At the PBEsol level, tetragonal CuNbTi (P4/nmm) shows an average volume per atom of 15.1 Å³ per atom.

According to SCAN+rVV10, monoclinic PtMnSe4 (P2/m) has an average volume per atom of 21.2 Å³ per atom.

According to SevenNet-0 (machine-learned potential), monoclinic Ni6Rh3Co5Pt2 (C2) has an average volume per atom of 12.3 Å³ per atom.

At the PBEsol level, monoclinic Al4GaIn3Sb3As5 (Pm) shows an average volume per atom of 27.1 Å³ per atom.

According to HSE06, monoclinic Cd2Ba4As3P (Cm) has an average volume per atom of 32.2 Å³ per atom.

At the r²SCAN+SOC level, monoclinic Ag3CuPt6Ti2 (Cm) shows an average volume per atom of 15.3 Å³ per atom.

At the r2SCAN level, rhombohedral NiPd3Sb8 (R-3) shows an average volume per atom of 22.5 Å³ per atom.

According to r2SCAN, Rh2AgZn3 (P4/mmm) has an average volume per atom of 14.0 Å³ per atom.